* platinum telluride PtTe [P6$_3$/mmc]: r2SCAN+rVV10 K$_0$ 135 GPa
* rhombohedral Al4C3 [R-3m]: a thermal average over PBEsol's bands (fitted to HSE06's) (remark: not converged) n-type conductivity effective mass from HSE06 bands 0.549 m_e
* RhOBr [Pmmn]: optB86b-vdW crystallographic density D$_x$ 6.17 g/cm^3, E$_{hull}$ (compound itself excluded from the hull) 138 meV per atom, Fermi-level density of states 0.09 per eV per atom
* cadmium beryllium selenide CdBe$_5$Se$_6$ [P31m]: HSE total magnetic moment per atom 0.0 μB/atom
* silver mercury titanium sulfide Ag$_2$HgTiS$_4$ [Pmn2$_1$], (0 1 0)-oriented surface: r2SCAN+rVV10 E$_{surf}$ 0.3 J m⁻²
* HfTaCP [R3m]: r2SCAN, intrinsic part, bands filled at 300 K intrinsic spin Hall conductivity calculated with r²SCAN -416 ħ/e S/cm, r²SCAN intrinsic SHC for a spin current polarized along its flow direction 98 ħ/e S/cm
* gold aluminum telluride AuAlTe$_2$ [I-42d], temperature: 300: GGA-PBEsol lattice thermal conductivity along the most conductive direction at room temperature from the Boltzmann transport equation with PBEsol 0.59 W/m-K, PBEsol-BTE mean phonon thermal conductivity at room temperature neglecting phonon-isotope scattering 0.58 W/m-K, four-phonon scattering fraction for heat-carrying phonons at room temperature (BTE, PBEsol) 33.0 %, phonon mean free path at 50% cumulative lattice thermal conductivity at room temperature (BTE, PBEsol) 23.2 nm, κ$_L$ along a at room temperature (PBEsol, phonon BTE) 0.59 W/m-K, BTE-calculated LTC parallel to the b axis at room temperature using the PBEsol functional 0.59 W/m-K
* pyrite-type ruthenium ditelluride, temperature: 600, doping: 21: r²SCAN calculated band gap with SOC (negative for band overlap) 0.28 eV
* intermetallic BaCu$_3$Au$_2$ [P6/mmm]: r²SCAN total magnetic moment per atom 0.0 μB/atom
* Ca$_4$(O$_2$)F$_6$ [Cmmm]: r2SCAN+rVV10 mean atomic volume 13 Å³/atom
* hafnium tantalum iron antimonide HfTa$_3$Fe$_5$Sb$_4$ [R3m]: r²SCAN crystallographic density D$_x$ 11.35 g/cm^3, E$_{hull}$ (compound itself excluded from the hull) 120 meV per atom, energy of cohesion 5.01 eV atom⁻¹, Fermi-level density of states 0.44 per eV per atom
* GaAlN2 [P3m1], temperature: 300: r²SCAN lattice thermal conductivity along the most conductive direction at room temperature (BTE, r2SCAN) 215.46 W/m-K, isotopically pure average lattice thermal conductivity at room temperature (r2SCAN, BTE) 202.39 W/m-K, τ$_{4ph}$⁻¹/τ$_{tot}$⁻¹ for heat-carrying modes (r2SCAN-BTE, T = 300 K) 2.6 %, mean free path above which phonons carry half of the heat at room temperature (Boltzmann transport, r²SCAN) 537.3 nm, κ$_L$ along a at room temperature (BTE, r2SCAN) 215.46 W/m-K, κ$_{ph}$(300 K) parallel to b from the Peierls–Boltzmann equation at the r²SCAN level 215.46 W/m-K